| crystal | space group | system | theory | result |
|---|---|---|---|---|
| tetragonal La<sub>4</sub>PSn | P4/mmm | - | DFT-r2SCAN | average volume per atom 33.1 Å³/atom |
| orthorhombic BaHgSe<sub>2</sub> | Amm2 | uniaxial [100] strain of +1% | DFT-r2SCAN | strain energy 0.500 meV atom⁻¹; uniaxial stress (tension positive) 0.504 GPa |